crystal	space group	case	functional	remark	result
NbZr₂Ru₄Ge₂Si₂	Immm, No. 71	-	PET-OMAD-S (machine-learned potential)	-	enthalpy of formation -0.7 eV per atom
SiGe₃N₄O₂	P1, No. 1	+4.5% (001) biaxial strain, out-of-plane dimension fixed	evGW@r²SCAN	-	calculated direct gap E_g,dir 5.262 eV
Li₈Cu	C2/m, No. 12	-	PBEsol	-	volume 18 A^3/atom
CsZnF3	Pm-3m	-	PBEsol	-	volume 15 A^3/atom
Cd₂Sn₂SiO₈	C2/m, No. 12	external pressure of 5 GPa	HSE06@PBE	-	calculated E_gap 2.7 eV
Ca₅P₈	C2/m, No. 12	+2% (001) biaxial strain, out-of-plane dimension fixed	PBEsol	-	average electron effective mass 0.49 m₀
RbLiH₂Br₂Cl₂	C2, No. 5	C2 ordering, 44% unlike pairs	vdW-DF-C09	doubtful: it includes the strain energy of another functional's geometry	enthalpy of formation -1.4 eV per atom
Zr₂GeC MAX phase	P6₃/mmc, No. 194	-	MACE-MPA-0 (machine-learned potential)	-	bulk modulus B_0 152 GPa
Ca₂Ir₃Sn	R-3m, No. 166	-	MACE-MPA-0 (machine-learned potential)	-	volume 19 A^3/atom
Mn₂Ni₂Au	P4/mbm, No. 127	-	SevenNet-l3i5 (machine-learned potential)	doubtful: it relaxed to a cell whose proportions differ from the given one's by over 8%; without LO-TO splitting	ω_max(Γ) 222 cm⁻¹
Hg₃Zn₃Se₄Te₂	Cm, No. 8	+0.8% isotropic strain within the (100) plane	Stillinger-Weber (force field)	-	volume 27 A^3/atom
Pt₄CoRhCu₈	P2/m, No. 10	-	LDA	-	density of states within about 0.4 eV of the Fermi energy 0.639 states/eV per atom; DOS spin polarization near E_F -26.33 %; max. atomic spin moment m_s 1.499 μB